DFT results

Compound	Symmetry	System	Method	Energy of formation [eV]
orthorhombic Y2BiSbO8	Cmmm	neutral bismuth-on-yttrium antisite, 24-site supercell, all Δμ = 0 relative to the elemental phases	r2SCAN	7.0
monoclinic Cd2Zn4S5Se	Cm	neutral interstitial selenium, 36-site supercell, all Δμ = 0 relative to the elemental phases	PET-OMat-S+D3(BJ) (machine-learned potential)	1.8